DFT results

With r2SCAN, we obtain for orthorhombic BiZn₂O₆P (Pnma, No. 62) an E_hull of 11 meV atom⁻¹, a cohesive energy E_c of 4.46 eV atom⁻¹, a ρ of 6.31 g/cc and a formation energy E_f calculated with spin–orbit coupling (SOC) of -1.854 eV atom⁻¹.
With r2SCAN+rVV10, we obtain for monoclinic BaTe₂ (C2/m, No. 12) a single-layer ionization energy (IE) of 4.49 eV, an electron affinity of an isolated layer of 3.03 eV, a single-layer thickness (outermost atoms, center to center) of 2.78 Å, a center-to-center distance between adjacent layers in the bulk of 5.52 Å and a shortest interatomic distance between layers of 3.71 Å.
Calculations on a Ca vacancy (VCa) in orthorhombic SnCa₂O₄ (Imma, No. 74) (Wyckoff site 4e at 0, 0.25, 0.61, growth conditions giving the lowest defect formation energy) with r2SCAN with HSE06 band edges yield a formation energy in the +4 charge state with the Fermi level at the valence band maximum of 1.96 eV, a formation energy in the +2 charge state with the Fermi level at the valence band maximum of 2.33 eV, a formation energy in the +1 charge state with the Fermi level at the valence band maximum of 3.28 eV, a formation energy in the -1 charge state with the Fermi level at the valence band maximum of 5.20 eV and a formation energy in the -2 charge state with the Fermi level at the valence band maximum of 7.30 eV.
With r2SCAN, we obtain for rhombohedral VCu₃SeS₃ (0001) (R3m, No. 160) (outermost layer 3 Cu, subsurface SeS₃, from the bulk band edges) an electron affinity χ of 4.8 eV.
With r2SCAN+rVV10, we obtain for rhombohedral NbS₂ (R3m, No. 160) (layer: kind 2 of 3) an exfoliation energy (E_exf) of 23.9 meV Å⁻², an exfoliation energy per atom of 78 meV atom⁻¹, an exfoliation energy for a more favorable stacking order of 24.6 meV Å⁻², a N(E_F) of the monolayer of 0.64 per eV per atom and a Φ_monolayer of 5.45 eV.
Calculations on orthorhombic TaLaON₂ (110) (Fmmm, No. 69) (outermost layer ON, subsurface La₂Ta₂N₂) with r2SCAN yield a direction-averaged surface stress (tensile positive) of 0.8 N/m.
Calculations on monoclinic V₂In₂O₇ (110) (Cm, No. 8) (outermost layer O, subsurface O and V, from the bulk band edges) with r2SCAN+U yield an electron affinity χ of 6.0 eV.
With r2SCAN, we obtain for CaFe2O4-type Gd₂BaO₄ (100) (outermost layer half a layer of Ba, subsurface O, from the bulk band edges) a VBM depth below vacuum of 3.3 eV.
With r2SCAN with HSE06 band edges, we obtain for Ti replacing Nb (TiNb) in langasite-type NbAl₃Ca₃Si₂O₁₄ (remark: further charges may be stable) a number of unpaired spins in charge state 0 of 1 and a number of unpaired spins in charge state -1 of 0.00.
With HSE06, we obtain for monoclinic Ti₂La₂SiO₉ (100) (C2/m, No. 12) (outermost layer O, subsurface La, from the bulk band edges) an electron affinity χ of 3.0 eV.
Calculations on the complex formed by Zr replacing Hf and interstitial O (Zr_Hf–Oᵢ) in monoclinic HfO₂ (P2₁/c, No. 14) with PBE0 yield an ε(0/+2) − E_v of 1.27 eV and an ε(−2/0) − E_v of 2.86 eV.
With r2SCAN+rVV10 with HSE06 band edges, we obtain for F on Se's site in InSe3 (P1) (site 1a at 0.56 0.9 0.86) an ε(−1/+1) − E_v of 0.58 eV and an E_c − ε(−1/+1) of 0.82 eV.
With r2SCAN, we obtain for a neutral Cr vacancy in Ti4Cr2Ge5 (Ibam) (Cr-rich) a formation energy of the unrelaxed defect of 1.02 eV and a Δμ_tot of 2.5 μ_B.
With r2SCAN, we obtain for triclinic Y₂BaSi₂O₇F₂ (010) (P1̄, No. 2) (outermost layer F, subsurface O, from the bulk band edges) a VBM depth below vacuum of 6.6 eV.
With r2SCAN with HSE06 band edges, we obtain for interstitial H in KPt2S3 (R-3m) (in the growth that favours it most) a formation energy in the +1 charge state with the Fermi level at the valence band maximum of 0.37 eV, a formation energy in the 0 charge state with the Fermi level at the valence band maximum of 1.39 eV and a formation energy in the -1 charge state with the Fermi level at the valence band maximum of 3.00 eV.
With r2SCAN+rVV10 with HSE06 band edges, we obtain for Mg on Cu's site in Tl3Cu3Ta2S8 (C2) (site 4c at 0.13 0.25 0.68) (remark: further charges may be stable) a zero-phonon line for hole capture in charge state 0 of 2.12 eV, a Franck–Condon shift for hole capture at charge 0 of 0.36 eV, an avg. phonon energy (h⁺ capture at q = 0) of 32 meV, a classical hole capture barrier from the configuration coordinate diagram (initial charge 0) of 2.14 eV, an emission peak energy for radiative hole capture in charge state 0 of 1.76 eV and an emission FWHM at 300 K for hole capture in charge state 0 of 0.34 eV.